Calculated properties

At the DD-PBE0 on HSE06 geometries level, Ca substituting for Hf (Ca_Hf) in baddeleyite-type HfO2 (charge -1, spin 1/2, about C1 symmetry, nucleus: Hf with 7 O at 2.04 to 2.22 Å, 2.2 Å from the atom with the most spin) (remark: this charge is never the stable one; the isotropic part lacks core polarization) shows an isotropic ¹⁷⁷Hf hyperfine coupling a of -15.6 MHz and an axial ¹⁷⁷Hf hyperfine coupling b (A∥ = a + 2b) of -0.67 MHz.